* NiAl (No. 221), B at a vacancy trap on the Ni sublattice, B next to 8 Al and 6 Ni, including the vacancy's formation, B taken from B2H6 with release of H2, removed Ni referred to the pure element: RPBE on rescaled r²SCAN geometries (remark: not checked against measurements) E_sol (no ZPE) 2.79 eV, heat of solution with the ZPE correction calculated in r2SCAN 2.41 eV
* Sc2O3 with an amorphous structure, one H2O molecule, at one cell's lowest site, centred 1.58 Å from the nearest atom of the undisturbed glass, closest contact H to O 1.40 Å: r²SCAN+rVV10 (remark: not checked against measurements; a learned potential made the glass; bonds of the glass change; for the intact gas, which may also react with the glass) incorporation energy relative to the isolated gas species (negative if bound) -0.55 eV, solution-energy zero-point correction ΔE_ZPE 0.07 eV
* RuAl (No. 221), substitutional iron on the aluminum site: RPBE on r²SCAN geometries (remark: not checked against measurements) heat of solution of iron (references: bulk Fe and bulk Al) 1.24 eV
* W2C (P-31m), Mo on W's site, rich limits set by the pure elements or spontaneous vacancies, ignoring other compounds: PBEsol on r²SCAN geometries (remark: not checked against measurements) solution energy of Mo under W-rich conditions, relative to bulk Mo -0.22 eV, solution energy of Mo under C-rich conditions, relative to bulk Mo -0.33 eV
* Nb2N (No. 162), substitutional tungsten on the niobium site: PBEsol on r²SCAN geometries (remark: not checked against measurements) heat of solution of tungsten (references: bulk W and bulk Nb) 1.21 eV
* Ni3Si (Pm-3m), interstitial B, most stable site, B next to 6 Ni, B taken from B2H6 with release of H2: PBEsol on rescaled r²SCAN geometries (remark: not checked against measurements) E_sol (no ZPE) 0.85 eV, heat of solution with the ZPE correction calculated in r2SCAN 0.56 eV
* a-C:H with 36 at.% H (modeled as C96H54), one Ne atom, at one cell's lowest site, centred 2.69 Å from the nearest atom of the undisturbed glass, closest contact Ne to H 2.70 Å: PBE0-D3(BJ) on r²SCAN+rVV10 geometries (remark: not checked against measurements; the glass is a bond-switching model) incorporation energy relative to the isolated gas species (negative if bound) -0.09 eV
* Si27C18O45H54 supercell representing low-k OSG (SiCOH) with 2 terminal methyls per 3 Si, one H2O molecule, at one cell's lowest site, centred 2.23 Å from the nearest atom of the undisturbed glass, closest contact H to O 1.88 Å: rev-vdW-DF2 on r²SCAN+rVV10 geometries (remark: not checked against measurements; the glass is a bond-switching model) incorporation energy relative to the isolated gas species (negative if bound) -0.43 eV
* V2AlC (P63/mmc), Cu on C's site: r2SCAN meta-GGA (remark: not checked against measurements) E_sol(Cu), μ_Cu = E_bulk(Cu), μC = E(diamond) 5.98 eV
* amorphous Na2Si2O5 with one added Li atom, charge +1, Fermi level at mid-gap, mean over cells' lowest sites: PBEsol on r²SCAN geometries (remark: not checked against measurements; a learned potential made the glass) incorporation energy with respect to bulk Li -2.15 eV, solution energy (atomic Li reference) -3.83 eV
* Ta4N5 (No. 87), substitutional aluminum on the nitrogen site, the lowest of the inequivalent sites, rich limits set by the pure elements or spontaneous vacancies, ignoring other compounds: optB86b-vdW on r²SCAN geometries (remark: not checked against measurements) solution energy of Al under Ta-rich conditions, relative to bulk Al 0.64 eV, solution energy of Al under N-rich conditions, relative to bulk Al 2.68 eV
* CuAl2 (No. 140), substitutional lithium on the aluminum site, rich limits set by the pure elements or spontaneous vacancies, ignoring other compounds: RPBE on r²SCAN geometries (remark: not checked against measurements) solution energy of Li under Cu-rich conditions, relative to bulk Li -0.15 eV, solution energy of Li under Al-rich conditions, relative to bulk Li 0.08 eV
* TiC (Fm-3m), Ni on Ti's site: RPBE on r²SCAN geometries (remark: not checked against measurements) heat of solution of nickel (references: bulk Ni and bulk Ti) 4.62 eV
* WN (No. 221), molybdenum interstitial: r2SCAN meta-GGA (remark: not checked against measurements) E_sol(Mo) vs. bulk Mo 0.40 eV
* amorphous SiBCN with 8% H (modelled as Si28B24N54C8H10), one H2O molecule, at one cell's lowest site, centred 1.9 Å from the nearest atom of the undisturbed glass, closest contact O to B 1.61 Å: r²SCAN on r²SCAN+rVV10 geometries (remark: not checked against measurements; the glass is a bond-switching model; for the intact gas, which may also react with the glass) incorporation energy relative to the isolated gas species (negative if bound) -0.86 eV
* an extra Sb atom in organosilicate glass (SiCOH) with CH2 as a quarter of its bridges, charge -1, Fermi level at mid-gap, mean over cells' lowest sites: r2SCAN meta-GGA (remark: not checked against measurements; the glass is a bond-switching model) incorporation energy with respect to bulk Sb 3.31 eV, solution energy (atomic Sb reference) 0.76 eV